First-principles data

Calculations on MoF6 on fluorinated monoclinic HfO2(-111) with 18.3 F/nm² (coverage 0.76 per nm², intact) with r²SCAN+rVV10 (remark: the surface is metastable, as it has a lower form; a bond of the surface opens) yield a shortest bond from adsorbate F to surface Hf of 2.37 Å and a largest change in Mo-F bond length on adsorption of 0.080 Å.